First-principles data

Crystal	Case	Theory	Remark	Result
hydroxylated (-111) surface of monoclinic HfO2 with 2.3 terminal and 2.3 bridging OH groups per nm²	Cl atom (bonded to Hf; one of 2 alike) of intact adsorbed HfCl4, coverage 0.76 × 10¹⁴ cm⁻²	PBEsol ΔSCF on r2SCAN+rVV10 geometries	not checked against measurements; partly dissociated, with a bond stretched by over 18%; at best metastable, as a reacted form is lower; a bond of the surface opens	core-level Cl 2p3/2 binding-energy shift (relative to Cl bonded to Hf in gaseous HfCl4) -2.91 eV
clean Ru(0001)	Cl atom (bonded to Al, and to Ru of the surface) of intact adsorbed AlMe2Cl, coverage 0.99 × 10¹⁴ cm⁻²	PBEsol ΔSCF on r2SCAN+rVV10 geometries	not checked against measurements; at best metastable, as a reacted form is lower	core-level Cl 2p3/2 binding-energy shift (relative to Cl bonded to Al in gaseous AlMe2Cl, after adding the adsorbate-free surface's work function) -1.23 eV
(101)-oriented α-cristobalite SiO2 with a single-silanol surface concentration of 4.9 × 10¹⁴ cm⁻²	Cl atom (in Cl3HTa; bonded to Ta; Cl-Ta 2.25 Å) of the adsorbed product of the step O-TaCl4* + SiH4 → O-TaHCl3* + SiH3Cl (earlier: TaCl5 binds at O-H and loses Cl as HCl), coverage 0.61 × 10¹⁴ cm⁻²	HSE06 ΔSCF on r2SCAN+rVV10 geometries	not checked against measurements; the product may have lower forms	core-level Cl 2p3/2 binding-energy shift (relative to Cl bonded to Ta in gaseous TaCl5, the mean over its unlike such atoms) -0.28 eV
hydroxylated α-Al2O3 (0001) facet with bridge-bonded OH at a surface concentration of 15.3/nm²	Cl atom (in Cl3Si; bonded to Si; accepting an H bond from O; one of 3 alike) of the adsorbed product of the step O-H* + SiCl4 → O-SiCl3* + HCl, coverage 0.73 × 10¹⁴ cm⁻²	PBEsol ΔSCF on r2SCAN+rVV10 geometries	not checked against measurements; the product may have lower forms	core-level Cl 2p3/2 binding-energy shift (relative to Cl bonded to Si in gaseous SiCl4) -2.09 eV